First-principles data

With PET-MAD-S 1.6 (machine-learned potential), we obtain for tetragonal Sr<sub>2</sub>BiH (strontium bismuth hydride) in P4/mmm a V/N of 31.3 Å^3/atom.
With rev-vdW-DF2, we obtain for tetragonal ZnPbO<sub>2</sub> (zinc lead oxide) in P4mm (+1% uniaxial strain along [100]) a V/N of 16.4 Å^3/atom.
With PBE+D3, we obtain for orthorhombic AlAsBiIn in Pmm2 a V/N of 30.7 Å^3/atom.
With r2SCAN, we obtain for L12 AgCu<sub>3</sub> (-2% biaxial strain in the (001) plane) a V/N of 12.8 Å^3/atom.
With PBE, we obtain for rhombohedral BiRuO<sub>3</sub> (bismuth ruthenium oxide) in R3c a V/N of 12.3 Å^3/atom.
Calculations on trigonal ordered HfS<sub>1.75</sub>Se<sub>0.25</sub> in P3m1 with PBE+D3(BJ) yield a V/N of 21.9 Å^3/atom.
With MACE-MPA-0 (machine-learned potential), we obtain for rhombohedral InAlMgO<sub>4</sub> (indium aluminum magnesium oxide) in R3m a V/N of 11.5 Å^3/atom.
With GFN1-xTB (tight binding), we obtain for orthorhombic ordered W<sub>0.5</sub>Mo<sub>0.5</sub>Se<sub>3</sub> in Pmma (at 2 GPa) (remark: doubtful: it relaxed to a cell whose proportions differ from the given one's by over 8%) a V/N of 29.8 Å^3/atom.